| compound | space group | functional | wire-grid extinction ratio at 193 nm [dB] | wire-grid transmittance at 193 nm [%] |
|---|---|---|---|---|
| triclinic Cu$_{3}$O$_{14}$P$_{4}$Zn | P1 | Meep, on r2SCAN+U with the gap of HSE06 | 2.3 | 79 |